Calculated properties

TASK gives X2-Sc2SiO5 (C2/c) (+0.75% biaxial strain in the (001) plane) a theoretical band gap E$_g$ of 5.69 eV.
r2SCAN gives EuLi4P3 (P4/mmm) a transverse acoustic velocity v$_T$ in polycrystalline form of 3.423 km s⁻¹ and a Debye temperature from elastic constants of 435.0 K.
LDA predicts that Rb2AgF5 (P4/mmm) (-1% uniaxial strain along [100]) has an electronic density of states near the Fermi level (within about 0.2 eV) of 0.548 states/eV per atom, an elastic strain energy of 0.117 meV atom⁻¹ and a uniaxial stress σ (positive in tension) of -0.476 GPa.
PBEsol predicts that triclinic Ag$_8$SiGe$_3$S$_{12}$ (P1) has a formation energy per atom of -0.26 eV/atom.
PET-OMat-S (machine-learned potential) predicts that orthorhombic Pt$_3$Ni$_7$ (Amm2) has a bulk modulus B of 208 GPa.
PBEsol predicts that tetragonal NbRh (P4/mmm) has a bulk modulus B of 243 GPa.
r2SCAN gives monoclinic CoPdAuAgSn$_4$ (Cm) a formation energy per atom of -0.11 eV/atom.
r2SCAN predicts that hexagonal CoIn$_8$ (P$\bar{6}$2m) has a formation energy per atom of 0.04 eV/atom.
PBEsol gives tetragonal Fe$_2$PtPdNi$_2$ (P4/mmm) a V/N of 12.4 Å3/atom.
PBEsol gives tetragonal KAu$_2$P (I$\bar{4}$2d) (-1.5% isotropic strain within the (001) plane) a conduction-band effective mass of 0.09 m₀.
SevenNet-l3i5+D3(BJ) (machine-learned potential) gives orthorhombic CdSn$_2$ZnO$_4$ (Imm2) a V/N of 16.5 Å3/atom.
r2SCAN gives tetragonal AlRuNi$_2$C (P4/mmm) an electronic density of states near the Fermi level (within about 0.2 eV) of 0.469 states/eV per atom, a VRH shear modulus G of 101.5 GPa, an E$_{Hill}$ of 266.4 GPa, an elastic modulus C$_{11}$ of 377.3 GPa, an elastic modulus C$_{12}$ of 171.1 GPa and an elastic modulus C$_{13}$ of 130.6 GPa.
HSE03 gives cubic NaSrHgBi (F$\bar{4}$3m) (-4.5% isotropic strain within the (001) plane) a conduction-band effective mass of 0.24 m₀.
r2SCAN predicts that Co4CdIn3 (P4/mmm) (on the lattice of Co4ZnIn3) has an elastic modulus C$_{33}$ of 272.7 GPa, an elastic modulus C$_{44}$ of 117.6 GPa, a Voigt-Reuss-Hill Poisson ratio ν$_{VRH}$ of 0.306, a v$_L$ (polycrystal) of 5.437 km s⁻¹, a transverse acoustic velocity v$_T$ in polycrystalline form of 2.874 km s⁻¹ and a Debye temperature from elastic constants of 398.2 K.
rev-vdW-DF2 gives InGaSe2 (P3m1) a V/N of 27.3 Å3/atom.
PBEsol+D3(BJ) predicts that AuHg2GaTe4 (I-42m) (remark: doubtful: it includes the strain energy of another functional's geometry) has a formation energy per atom of -0.08 eV/atom.
LDA predicts that ilmenite zinc metastannate (remark: doubtful: it includes the strain energy of another functional's geometry) has a formation energy per atom of -1.84 eV/atom.
OFR2 gives tetragonal KHg$_4$Bi$_3$ (P4/mmm) an electronic density of states near the Fermi level (within about 0.2 eV) of 0.389 states/eV per atom.
PET-MAD-S 1.6 (machine-learned potential) predicts that cubic Ta$_3$WC$_4$ (Pm$\bar{3}$m) has a formation energy per atom of -0.48 eV/atom.
r2SCAN predicts that trigonal LiVTe$_2$ (P$\bar{3}$m1) has a theoretical density of 5.897 g/cc, an average distance from each atom to its closest neighbor of 2.736 Å, a length of lattice vector a of 3.694 Å and a unit cell dimension c of 29.84 Å.
r2SCAN predicts that Sc4SnC2Se (P-6m2) has a length of lattice vector a of 3.450 Å, a unit cell dimension c of 13.56 Å, a theoretical density of 4.772 g/cc and an average distance from each atom to its closest neighbor of 2.485 Å.
r2SCAN+D3(BJ) predicts that orthorhombic Hf$_3$Zr$_2$TiCu$_6$ (Cmm2) has a theoretical band gap E$_g$ of 0.00 eV.
TM predicts that AgFeSnSe4 (Imma) (+2% biaxial strain in the (001) plane) has a net magnetic moment μ of 0.14 μB/atom.
r2SCAN+rVV10 gives rhombohedral Zr$_5$Al$_2$C$_2$N (R$\bar{3}$m) (remark: doubtful: it includes the strain energy of another functional's geometry) a formation energy per atom of -1.05 eV/atom.